When the point defect Pd(Ni) in Ca3NiGa3 (P-1) (substituted fraction x = 1/4) is calculated with PBEsol, the ΔE_sub is -0.90 eV.
When Tl substituting for Al in SrRhAl4Si2 (P4/mmm) (1 in 16) is calculated with PBEsol, the ΔE_sub is 1.52 eV.
We ran PET-MAD-S 1.6 (machine-learned potential) on the point defect Zr(La) in La2NiCuGe2 (P-6m2) (substituted fraction x = 1/8) and found that its ΔE_sub is 0.78 eV.
We ran PBEsol on Ni substituting for Pt (site 3 of 3) in Pt5Au (P4/mmm) (1 in 20) and found that its ΔE_sub is -0.16 eV.
When the point defect Hf(Zr) in ZrRuNiIn (F-43m) (substituted fraction x = 1/8) is calculated with optB88-vdW (remark: doubtful: it includes the strain energy of another functional's geometry), the ΔE_sub is -0.06 eV.
We ran PET-OMAD-S (machine-learned potential) on P substituting for As in InAl3AsSb3 (P1) (1 in 4) and found that its ΔE_sub is -0.07 eV.
When the point defect K(Sr) in Sr2PdAg (P4/mmm) (substituted fraction x = 1/16) is calculated with MACE-MPA-0 (machine-learned potential), the ΔE_sub is 1.10 eV.
When Zn substituting for Co (next to 9 Co and 3 Ir) in IrCo5 (P-62m) (1 in 30) is calculated with PET-OMat-S (machine-learned potential), the ΔE_sub is 0.11 eV.
We ran PET-MAD-S 1.6+D3(BJ) (machine-learned potential) on the point defect Cl(Se) (6-fold site) in Sb2SeTe2 (P-1) (substituted fraction x = 1/6) and found that its ΔE_sub is -0.52 eV.
We ran PET-OMat-S (machine-learned potential) on the point defect Al(Si) in CaMnRuSi2 (I-4m2) (substituted fraction x = 1/10) and found that its ΔE_sub is 1.04 eV.
We ran r2SCAN+SOC on the point defect Lu(Sr) in Sr2Cu3O5 (Cmmm) (substituted fraction x = 1/8) (remark: doubtful: it includes the strain energy of another functional's geometry) and found that its ΔE_sub is -1.92 eV.
We ran r2SCAN+SOC on the point defect Ba(K) in Cs5KBi2 (P-6m2) (substituted fraction x = 1/4) (remark: doubtful: it includes the strain energy of another functional's geometry) and found that its ΔE_sub is -0.14 eV.
We ran rVV10 on Bi substituting for Te (site 2 of 2) in WMo2Se2Te4 (P-6m2) (1 in 16) and found that its ΔE_sub is 1.27 eV.
We ran HSE06 on vanadium at the Mn position in ZrTi3Mn2 (P4/mmm) (substituted fraction x = 1/8) (remark: doubtful: it includes the strain energy of another functional's geometry) and found that its ΔE_sub is -2.85 eV.
When Sn substituting for Al in In5AlP4As2 (Pm) (1 in 4) is calculated with HSE06 (remark: doubtful), the ΔE_sub is 2.18 eV.
We ran PET-MAD-S 1.6 (machine-learned potential) on the point defect Cu(V) (7-fold site) in V5Se4 (I4/m) (substituted fraction x = 1/15) and found that its ΔE_sub is 0.79 eV.